First-principles data

DFT-r2SCAN gives the boron–oxygen complex (B_Si–O_C) in beta-carborundum (3C polytype, charge +1, C3v symmetry, atom: the defect's O, with 3 Si as neighbours) an on-site IFC along the stiffest principal axis (rest of the lattice fixed) of 14.2 eV/Å², an intermediate principal value of the onsite force-constant tensor Φ_ii (all other atoms clamped) of 14.1 eV/Å² and a lowest eigenvalue of the single-atom Hessian (all other atoms frozen) of 10.1 eV/Å².
r2SCAN ΔSCF on r2SCAN+rVV10 geometries gives a C atom (in C8H17Cu2N2; bonded to 3 H and C; C-C 1.51 Å) of the adsorbed product of the step O-H* + [Cu(iPr-amd)]2 → O-Cu2(iPr-amd)* + HiPr-amd (iPr-amd = N,N'-diisopropylacetamidinato) on hydroxylated alpha-phase Al2O3 (0001) with 15.3 × 10¹⁴ bridging OH groups per cm² (coverage 0.73 per nm²) (remark: not checked against measurements; the product may have lower forms) a core-level C 1s binding-energy shift (relative to C bonded to 3 H and C in gaseous [Cu(iPr-amd)]2, C-C 1.53 Å) of -0.07 eV, an initial-state part of the C 1s shift (relative to C bonded to 3 H and C in gaseous [Cu(iPr-amd)]2, C-C 1.53 Å) of 0.50 eV and a final-state (screening) part of the C 1s shift (relative to C bonded to 3 H and C in gaseous [Cu(iPr-amd)]2, C-C 1.53 Å) of -0.57 eV.
HSE06-D3(BJ)//r2SCAN+rVV10 with a ωB97M-V cluster correction gives the reaction O-H* + BCl3 + MeNH2 → O-BCl2* + MeNH2·HCl (first ligand exchange) on OH-terminated α-cristobalite SiO2(101) with 4.9 OH nm⁻² as single silanols (1.63 nm² cell) (remark: not checked against measurements) a joint adsorption energy of both molecules before reaction, negative if bound of -2.32 eV, an E_rxn (non-interacting reactants to non-interacting products) of -1.14 eV, a pre-desorption reaction energy E_rxn (vs. separated reactants) of -2.61 eV and an E_des of the gas-phase product of 1.47 eV.
r2SCAN+rVV10//rev-vdW-DF2 gives Al(C2H5)3* → Al(C2H5)2* + C2H5* on iPr-amd-precovered (1.2 nm⁻²) Al/Ni-terminated NiAl(110) (1.64 nm² cell, iPr-amd: N,N'-diisopropylacetamidinate) (remark: the same calculation in rev-vdW-DF2 missed its lab check on clean surfaces' barriers; the layer rearranges into a higher form than its reference, and a lower one may exist; an earlier saddle may be higher) an activation energy from the adsorbed reactant of 0.22 eV.
r2SCAN+rVV10 predicts that a gain peak (mostly the C-H stretch of CH2 bonded to C and three Ru) in the infrared difference spectrum (after less before, reacting groups only, field normal to the surface, 20 cm-1 line width) of the step ZnEt* → Zn* + Et* (earlier: ZnEt2 dissociates at its bond to Et) on uncovered (0001) face of ruthenium (1.0 nm² cell) (remark: such values missed their lab check in r2SCAN+rVV10; the product may have lower forms) has a harmonic frequency of 2390 cm^-1.
DFT-HSE06 predicts that Sr on Hf's site in monoclinic HfO2 (P21/c) (remark: a charge may not be stable; a further charge may be stable) has an upper limit of the stable charge-state range of 0.00 e.
G0W0@ωB97X-D3(BJ)//ωB97X-D3(BJ) gives gaseous In(hmds) (name: (bis(trimethylsilyl)amido)indium) (remark: not checked against measurements) an IE of occupied level 8, numbered from the top with degenerate levels merged of 13.4 eV, an IE of occupied level 9, numbered from the top with degenerate levels merged of 13.9 eV, an IE of occupied level 10, numbered from the top with degenerate levels merged of 14.2 eV, an IE of occupied level 11, numbered from the top with degenerate levels merged of 14.5 eV, an IE of occupied level 12, numbered from the top with degenerate levels merged of 14.9 eV and an IE of occupied level 13, numbered from the top with degenerate levels merged of 16.0 eV.
DFT-r2SCAN predicts that S substituting for Mo at the coincidence interface of tetragonal MoSi2(110) with TiN(001) (one solute atom per 1.06 nm², matched at 6:12 surface cells, rotated by 1.7°, TiN strained by 2.7% and -3.8%) (remark: not checked against measurements; an idealized interface, with no sites tried inside the TiN) has a free surface segregation energy, bulk MoSi2 substitutional site → MoSi2 fracture surface (negative when surface-bound) of -5.95 eV.
RPBE on rescaled r2SCAN geometries predicts that a free-standing 2.85 nm thick (001) film of TaP (I41md) (20 atomic layers, unlike faces with the top one Ta-terminated, 300 K, current along the less conductive in-plane <100> axis) (remark: not checked against measurements; functionals differ widely on its moments) has a ballistic conductance per unit width at E − E_F = -0.2 eV of 12.1 G₀/nm, a ballistic conductance per unit width at E − E_F = -0.1 eV of 11.1 G₀/nm, a ballistic conductance per unit width at E − E_F = +0.1 eV of 6.57 G₀/nm and a ballistic conductance per unit width at E − E_F = +0.2 eV of 5.17 G₀/nm.
ωB97X-D3(BJ) gives the transition state of the gas-phase protolysis Rh(CH2CHCHCH2)Cp + CH3SH → Rh(CH2CHCHCH2)(CH3S) + CpH (singlet path) a Rh···C separation in the bond undergoing cleavage of 2.39 Å, a MBO of the breaking Rh–C bond of 0.69, a H···S separation in the bond undergoing cleavage of 1.70 Å, a MBO of the breaking H–S bond of 0.42, a length of the developing rhodium–sulfur bond of 2.32 Å and a Mayer bond order of the incipient Rh···S bond of 0.72.
DFT-HSE06 gives the germanium–zirconium complex (Ge_Al–Zr_Al) in 2H-aluminium nitride (charge -1, spin 1/2, about Cs symmetry, nucleus: N with 3 Al at 1.86 to 1.90 Å and 1 Ge at 2.00 Å, 2.95 Å from the atom with the most spin) a ¹⁴N A-tensor eigenvalue of smallest magnitude of 0.12 MHz, a ¹⁴N HFC principal value A_ii (second largest in magnitude) of 0.87 MHz, a largest-magnitude principal value of the ¹⁴N hyperfine tensor of 3.27 MHz and a core contribution to A_iso(¹⁴N) of -0.90 MHz.
PBEsol ΔSCF on r2SCAN+rVV10 geometries predicts that a surface Zr atom (bonded to 6 O and H; 0.9 Å below the adsorbate-free surface's top heavy atom) beside intact adsorbed SiH2(NEt2)2 on bare monoclinic-phase ZrO2 (-111) substrate (coverage 0.75 per nm²) (remark: its lab check passed, but had no case like this; less sure for a transition metal in a compound) has a ΔBE(Zr 3d5/2) vs. the substrate peak of -0.31 eV.